Simulation summary

Q: What does MACE-MPA-0 (machine-learned potential) give for GeO4Si (No. 109) (+0.5% [110] uniaxial strain)?
A: The V/N is 9 Å³ per atom.

Q: What does PET-OMAD-S (machine-learned potential) give for Ag2Cu2SeTe (No. 99)?
A: The arithmetic mean of the Voigt and Reuss shear moduli is 6.81 GPa, the modulus of elasticity (Hill average) is 19.82 GPa, the stiffness matrix element C11 is 107.1 GPa, the stiffness matrix element C12 is 53.19 GPa, the stiffness matrix element C13 is 60.47 GPa and the stiffness matrix element C33 is 103.0 GPa.

Q: What does SevenNet-0 (machine-learned potential) give for GeN8Si3Sn2 (No. 6) (-2.4% [001] uniaxial strain)?
A: The E_strain is 2.869 meV/atom and the uniaxial stress σ (positive in tension) is -2.738 GPa.

Task: estimate the DFT (PBEsol) result for C2ErNb (No. 166).
Answer: net spin moment 0.7 μ_B/atom

Task: estimate the PET-MAD-S 1.6 (machine-learned potential) result for Sc2InN3 (Immm) (at 4 GPa) (remark: without LO-TO splitting).
Answer: top zone-centre optical mode 570 cm⁻¹

Task: estimate the DFT-LDA result for Al2O2Se (No. 139) (remark: doubtful: the cell is unstable against strain in DFT).
Answer: stiffness matrix element C11 259.6 GPa, stiffness matrix element C12 163.1 GPa, stiffness matrix element C13 45.26 GPa, stiffness matrix element C33 197.8 GPa and stiffness matrix element C44 -31.29 GPa

Task: estimate the PET-OMAD-S (machine-learned potential) result for NaTl-type lithium aluminide.
Answer: V/N 16 Å³ per atom

Q: What does DFT (PBE) give for NbO4Ru (No. 65) ((001) biaxial strain, ε = -2.4%)?
A: The average DOS within approximately ±0.2 eV of the Fermi level is 0.663 states/eV per atom, the spin polarization ratio near the Fermi energy is -21.03 %, the highest spin magnetic moment among all atomic sites is 0.278 Bohr magnetons, the E_strain is 6.675 meV/atom and the average in-plane stress (σxx + σyy)/2 (tensile > 0) is -3.437 GPa.

Q: What does MACE-MPA-0 (machine-learned potential) give for GePb5C5Sn (Cm)?
A: The enthalpy of formation is 1.2 eV/atom.

Q: What does r2SCAN meta-GGA give for O2PbSn (No. 160)?
A: The V/N is 18 Å³ per atom.

Task: estimate the DFT (PBE) result for BaCd2Sb2 (No. 164).
Answer: arithmetic mean of the Voigt and Reuss shear moduli 16.61 GPa, modulus of elasticity (Hill average) 43.18 GPa, stiffness matrix element C11 67.96 GPa, stiffness matrix element C12 22.53 GPa, stiffness matrix element C13 21.45 GPa and stiffness matrix element C33 57.54 GPa

Task: estimate the PW91 result for GdHgInNa (No. 129) (remark: doubtful).
Answer: average DOS within approximately ±0.2 eV of the Fermi level 0.752 states/eV per atom and spin polarization ratio near the Fermi energy -32.66 %